Calculations on CsYS₂ (space group R3̄m, No. 166) with DFT-PBEsol (remark: without LO-TO splitting) yield a highest-frequency Γ mode without LO–TO splitting of 268 cm-1.
With DFT-PBEsol, we obtain for TaRu₂Co (space group P4/mmm, No. 123) (remark: without LO-TO splitting) a highest-frequency Γ mode without LO–TO splitting of 224 cm-1.
Calculations on Rb₃TeF (space group Pm3̄m, No. 221) with DFT (LDA) (remark: without LO-TO splitting) yield a highest-frequency Γ mode without LO–TO splitting of 210 cm-1.
With rVV10, we obtain for 2H-TaSe₂ (uniaxial strain ε = +0.8% along [11̄00]) (remark: without LO-TO splitting) a highest-frequency Γ mode without LO–TO splitting of 248 cm-1.
Calculations on SnMo₄S₃Se₇ (space group P3m1, No. 156) with r²SCAN+rVV10 (remark: without LO-TO splitting) yield a highest-frequency Γ mode without LO–TO splitting of 351 cm-1.
Calculations on TlTaF6 (space group Fm-3m) with DFT (r2SCAN) (remark: without LO-TO splitting) yield a highest-frequency Γ mode without LO–TO splitting of 691 cm-1.
Calculations on Zn₂STe (space group R3m, No. 160) ([0001], [11̄00] shear strain component = +1.8%) with PET-OMat-S (machine-learned potential) (remark: without LO-TO splitting) yield a highest-frequency Γ mode without LO–TO splitting of 307 cm-1.
Calculations on Rb₂HgGeSe₄ (space group I4̄2m, No. 121) (ε_biax = -1% in the (100) plane) with DFT (r2SCAN) (remark: without LO-TO splitting) yield a highest-frequency Γ mode without LO–TO splitting of 269 cm-1.
With DFT (r2SCAN), we obtain for MgCdSi₂P₄ (space group I4̄, No. 82) (ε_biax = -1.2% in the (001) plane) (remark: without LO-TO splitting) a highest-frequency Γ mode without LO–TO splitting of 482 cm-1.
Calculations on TaNbFe (space group Imma, No. 74) with DFT-PBEsol (remark: without LO-TO splitting) yield a highest-frequency Γ mode without LO–TO splitting of 348 cm-1.
Calculations on YInSe₃ (space group P2₁/m, No. 11) with DFT (r2SCAN) (remark: without LO-TO splitting) yield a highest-frequency Γ mode without LO–TO splitting of 257 cm-1.
With DFT-PBEsol, we obtain for NbNi₃ (space group Pm3̄m, No. 221) (remark: without LO-TO splitting) a highest-frequency Γ mode without LO–TO splitting of 246 cm-1.
With DFT (r2SCAN), we obtain for Al₂NP (space group P3m1, No. 156) (under an applied pressure of 1.5 GPa) (remark: without LO-TO splitting) a highest-frequency Γ mode without LO–TO splitting of 783 cm-1.
Calculations on Be₃MgS₂Se₂ (space group R3m, No. 160) with DFT-PBEsol (remark: without LO-TO splitting) yield a highest-frequency Γ mode without LO–TO splitting of 616 cm-1.
With DFT-PBEsol, we obtain for GaAlN2 (space group P3m1) (at 3 GPa) (remark: without LO-TO splitting) a highest-frequency Γ mode without LO–TO splitting of 713 cm-1.
With MACE-MPA-0 (machine-learned potential), we obtain for RhCu3 (space group P-6m2) (remark: without LO-TO splitting) a highest-frequency Γ mode without LO–TO splitting of 233 cm-1.